DFT results

- N in an interstitial site of the (103) symmetric tilt grain boundary about [010] in C11b WSi2, one segregated atom for every 1.00 nm² of boundary: DFT (PBEsol) (remark: not checked against measurements) Rice-Wang change in the work of separation per solute atom (negative if embrittling) (solute left where the cleavage finds it) -2.71 eV
- substitutional Ta on the Al site at the Σ5 (210)[001] symmetric tilt grain boundary in L1₂-ordered Al3Sc, one segregated atom for every 1.12 nm² of boundary: DFT (PBEsol) (remark: not checked against measurements) Rice-Wang change in the work of separation per solute atom (negative if embrittling) (solute at its most stable site on either fracture surface) 0.30 eV
- C substituting for Si at the Σ3 (112)[1-10] symmetric tilt grain boundary in fluorite CoSi2, one solute atom per 1.04 nm²: RPBE (remark: not checked against measurements; the fracture surfaces are metastable) Rice-Wang change in the work of separation per solute atom (negative if embrittling) (solute at its most stable site on either fracture surface) -1.40 eV
- F at the Σ5 (310)[001] symmetric tilt grain boundary in fcc Ir, one solute atom per 0.94 nm²: RPBE (remark: only its sign in r2SCAN was checked against measurements; a lower, rearranged form isn't counted) Rice-Wang change in the work of separation per solute atom (negative if embrittling) (solute left where the cleavage finds it) -2.34 eV
- Cl-doped Cu(111)/bilayer graphene coincidence interface, 0.66 nm² per solute atom, 12:13 coincidence of surface unit cells, 16.1° in-plane rotation, strain in graphene of -1.5% and -1.5%: RPBE+D4 (remark: the same calculation in r2SCAN missed its lab check; an idealized interface, with no sites tried inside the graphene) Rice-Wang change in the work of separation per solute atom (negative if embrittling) (solute on the graphene fracture surface) 0.97 eV
- N at the coincidence interface of Rh(111) with β-Si3N4(0001), one solute atom per 1.56 nm², matched at 25:3 surface cells, rotated by 30°, Si3N4 strained by 2% and 2%: r2SCAN meta-GGA (remark: this method missed its lab check; an idealized interface, with no sites tried inside the Si3N4; the host has moments that may be an artifact; may not be fully relaxed; includes a transfer of charge that parted faces wouldn't have) Rice-Wang change in the work of separation per solute atom (negative if embrittling) (solute on the Si3N4 fracture surface) 1.33 eV, change in the work of separation per area (solute on the Si3N4 fracture surface) 0.14 J/m²
- O at the Σ5 (310)[001] symmetric tilt grain boundary in fcc Al, one solute atom per 1.01 nm²: r2SCAN meta-GGA (remark: only its sign was checked against measurements) Rice-Wang change in the work of separation per solute atom (negative if embrittling) (solute left where the cleavage finds it) 0.00 eV, change in the work of separation per area (solute left where the cleavage finds it) 0.00 J/m²
- B impurity at the Sigma 3 (111) symmetric tilt boundary about [1-10] in bcc W, one segregated atom for every 0.70 nm² of boundary: DFT (PBEsol) (remark: only its sign in r2SCAN was checked against measurements) Rice-Wang change in the work of separation per solute atom (negative if embrittling) (solute at its most stable site on either fracture surface) 1.24 eV
- B at the Ir(111)/α-quartz SiO2(0001) coincidence interface with O-terminated SiO2, area per solute 0.83 nm², supercell with 13:4 surface cells, rotation angle 13.9°, in-plane strains in SiO2 of -0.4% and -0.4%: r2SCAN meta-GGA (remark: this method missed its lab check; an idealized interface, with no sites tried inside the SiO2; the partner has distorted; a lower, rearranged form isn't counted; the fracture surfaces are metastable; the bare oxygen-rich face may have a lower form) Rice-Wang change in the work of separation per solute atom (negative if embrittling) (solute on the Ir fracture surface) 1.97 eV, change in the work of separation per area (solute on the Ir fracture surface) 0.38 J/m²
- B segregated at the Σ9 (221)[1-10] symmetric tilt grain boundary in bcc Mo, one segregated atom for every 0.89 nm² of boundary: r2SCAN meta-GGA (remark: only its sign was checked against measurements) Rice-Wang change in the work of separation per solute atom (negative if embrittling) (solute left where the cleavage finds it) 0.74 eV, change in the work of separation per area (solute left where the cleavage finds it) 0.13 J/m²
- Mo-for-Al substitution at the Σ5 (310)[001] symmetric tilt grain boundary in NiAl of CsCl type, one segregated atom for every 0.78 nm² of boundary: RPBE (remark: not checked against measurements) Rice-Wang change in the work of separation per solute atom (negative if embrittling) (solute left where the cleavage finds it) 0.32 eV
- interfacial Si in the Mo(110)/Ti-TiN(111) coincidence interface (Ti-terminated TiN), area per solute 0.98 nm², supercell with 14:13 surface cells, rotation angle 0.8°, in-plane strains in TiN of 0.2% and -2.7%: DFT (PBEsol) (remark: the same calculation in r2SCAN missed its lab check; an idealized interface, with no sites tried inside the TiN) Rice-Wang change in the work of separation per solute atom (negative if embrittling) (solute on the Mo fracture surface) -0.67 eV
- Sn at the coincidence interface of Al(111) with Al2-terminated α-Al2O3(0001), area per solute 0.83 nm², supercell with 3:1 surface cells, rotation angle 30°, in-plane strains in Al2O3 of 2.8% and 2.8%: r2SCAN meta-GGA (remark: this method missed its lab check; an idealized interface, with no sites tried inside the Al2O3; the interface's composition is only metastable; the fracture surfaces are metastable; the host has moments that may be an artifact; the conductor would break within itself first) Rice-Wang change in the work of separation per solute atom (negative if embrittling) (solute on the Al2O3 fracture surface) -1.26 eV, change in the work of separation per area (solute on the Al2O3 fracture surface) -0.24 J/m²
- Cl substituting for Sc at the coincidence interface of Al3Sc(111) with Ti-terminated TiN(111), area per solute 0.87 nm², supercell with 1:4 surface cells, rotation angle 0°, in-plane strains in TiN of -3.4% and -3.4%: DFT (PBEsol) (remark: the same calculation in r2SCAN missed its lab check; an idealized interface, with no sites tried inside the TiN; the conductor would break within itself first) Rice-Wang change in the work of separation per solute atom (negative if embrittling) (solute on the TiN fracture surface) -1.95 eV
- Cl substituting for Al at the coincidence interface of Al-terminated θ-CuAl2(001) with TiN(001), area per solute 0.72 nm², supercell with 1:4 surface cells, rotation angle 0°, in-plane strains in TiN of 0.3% and 0.3%: r2SCAN meta-GGA (remark: this method missed its lab check; an idealized interface, with no sites tried inside the TiN) Rice-Wang change in the work of separation per solute atom (negative if embrittling) (solute on the CuAl2 fracture surface) -2.49 eV, change in the work of separation per area (solute on the CuAl2 fracture surface) -0.55 J/m²
- Ti substituting for Ru at the coincidence interface of RuAl(110) with Ti-terminated TiN(111), one solute atom per 1.64 nm², matched at 13:21 surface cells, rotated by 11.3°, TiN strained by 1.7% and -1.2%: r2SCAN meta-GGA (remark: this method missed its lab check; an idealized interface, with no sites tried inside the TiN; the conductor would break within itself first) Rice-Wang change in the work of separation per solute atom (negative if embrittling) (solute on the RuAl fracture surface) -0.94 eV, change in the work of separation per area (solute on the RuAl fracture surface) -0.09 J/m²
- boron at the coincidence-lattice interface of copper (111) with the (0001) face of β-phase Si3N4, area per solute 0.50 nm², supercell with 9:1 surface cells, rotation angle 0°, in-plane strains in Si3N4 of -0.3% and -0.3%: RPBE (remark: the same calculation in r2SCAN missed its lab check; an idealized interface, with no sites tried inside the Si3N4; the fracture surfaces are metastable; the conductor would break within itself first) Rice-Wang change in the work of separation per solute atom (negative if embrittling) (solute on the Cu fracture surface) 0.29 eV
- Rh (fcc) sigma-9 (221)[1-10] symmetric tilt boundary containing Cl, one segregated atom for every 0.87 nm² of boundary: r2SCAN meta-GGA (remark: only its sign was checked against measurements; the host has moments that may be an artifact) Rice-Wang change in the work of separation per solute atom (negative if embrittling) (solute left where the cleavage finds it) -2.97 eV, change in the work of separation per area (solute left where the cleavage finds it) -0.55 J/m²
- P substituting for Si at the coincidence interface of tetragonal MoSi2(110) with Si-terminated 3C-SiC(111), area per solute 0.71 nm², supercell with 4:9 surface cells, rotation angle 0.1°, in-plane strains in SiC of -2% and -2.3%: DFT (PBEsol) (remark: the same calculation in r2SCAN missed its lab check; an idealized interface, with no sites tried inside the SiC; includes a transfer of charge that parted faces wouldn't have) Rice-Wang change in the work of separation per solute atom (negative if embrittling) (solute on the SiC fracture surface) -0.61 eV
- sulfur at the coincidence-lattice interface between the (111) face of Ir and the (001) face of TiN, area per solute 1.02 nm², supercell with 16:11 surface cells, rotation angle 4.3°, in-plane strains in TiN of 3.6% and 0.3%: r2SCAN meta-GGA (remark: this method missed its lab check; an idealized interface, with no sites tried inside the TiN) Rice-Wang change in the work of separation per solute atom (negative if embrittling) (solute on the TiN fracture surface) -1.95 eV, change in the work of separation per area (solute on the TiN fracture surface) -0.31 J/m²
- interstitial F at the coincidence interface of Si-terminated NiSi2(111) with Ti-terminated TiN(111), area per solute 0.88 nm², supercell with 7:12 surface cells, rotation angle 10.9°, in-plane strains in TiN of -2.8% and -2.8%: DFT (PBEsol) (remark: the same calculation in r2SCAN missed its lab check; an idealized interface, with no sites tried inside the TiN; the conductor would break within itself first) Rice-Wang change in the work of separation per solute atom (negative if embrittling) (solute on the NiSi2 fracture surface) -1.57 eV
- Σ5 (310)[001] symmetric tilt grain boundary in CsCl-type RuAl containing interstitial N, one segregated atom for every 0.84 nm² of boundary: DFT (PBEsol) (remark: not checked against measurements) Rice-Wang change in the work of separation per solute atom (negative if embrittling) (solute at its most stable site on either fracture surface) -1.44 eV
- Si at the coincidence interface of Mo(110) with Si-terminated 3C-SiC(111), area per solute 0.84 nm², supercell with 6:5 surface cells, rotation angle 19.5°, in-plane strains in SiC of 2.3% and 0.2%: RPBE (remark: the same calculation in r2SCAN missed its lab check; an idealized interface, with no sites tried inside the SiC) Rice-Wang change in the work of separation per solute atom (negative if embrittling) (solute on the Mo fracture surface) -1.00 eV
- Cl segregant at the Ta-terminated Rh(111)/WC-type TaN(0001) coincidence interface, area per solute 1.00 nm², supercell with 16:13 surface cells, rotation angle 13.9°, in-plane strains in TaN of 1.5% and 1.5%: RPBE (remark: the same calculation in r2SCAN missed its lab check; an idealized interface, with no sites tried inside the TaN; the conductor would break within itself first) Rice-Wang change in the work of separation per solute atom (negative if embrittling) (solute on the Rh fracture surface) -4.11 eV